Simulation summary

crystal  system  functional  remark  defect segregation energy with respect to bulk CoSi₂ (negative = bound) [eV]
diffusion of the Co vacancy along the coincidence interface of Si-terminated CoSi2(111) with Si-terminated 3C-SiC(111)  surface cell ratio 9:13, misorientation 13.9°, ε1 = 1.5% and ε2 = 1.5% in SiC  DFT (PBEsol)  the same calculation in r2SCAN missed its lab check; an idealized interface  -0.81
diffusion of the Co vacancy along the Σ9 (221)[1-10] symmetric tilt grain boundary in fluorite CoSi2  -  DFT (PBEsol)  not checked against measurements  -0.80
diffusion of the Si self-interstitial along the coincidence interface of Si-terminated CoSi2(111) with two sheets of graphene  matched at 3:7 surface cells, rotated by 10.9°, graphene strained by 0.1% and 0.1%  r2SCAN+rVV10  the same calculation in r2SCAN missed its lab check; an idealized interface; the defect's lowest form includes an antisite, and might come apart  -1.76
diffusion of the Co vacancy along the coincidence interface of Si-terminated CoSi2(111) with Ru(0001)  7:13 surface cells in registry, relative rotation 5.2°, ruthenium strained by 2% and 2%  DFT (PBEsol)  the same calculation in r2SCAN missed its lab check; an idealized interface  -0.47
diffusion of the Si self-interstitial along the coincidence interface of Si-terminated CoSi2(111) with N-terminated WC-type TaN(0001)  surface cell ratio 7:12, misorientation 10.9°, ε1 = -2.2% and ε2 = -2.2% in TaN  RPBE  the same calculation in r2SCAN missed its lab check; an idealized interface; the defect's lowest form includes an antisite, and might come apart; a lower structure may exist; the clean interface may be only metastable  -2.14
diffusion of the Si vacancy along the coincidence interface of Si-terminated CoSi2(111) with bcc Ta(110)  5:8 surface cells in registry, relative rotation 24.7°, tantalum strained by 0.5% and -1.5%  RPBE  the same calculation in r2SCAN missed its lab check; an idealized interface  -1.31
diffusion of the Co vacancy along the coincidence interface of Si-terminated CoSi2(111) with N-terminated wurtzite AlN(000-1)  surface cell ratio 9:13, misorientation 13.9°, ε1 = 0.7% and ε2 = 0.7% in AlN  DFT (PBEsol)  the same calculation in r2SCAN missed its lab check; an idealized interface  -1.08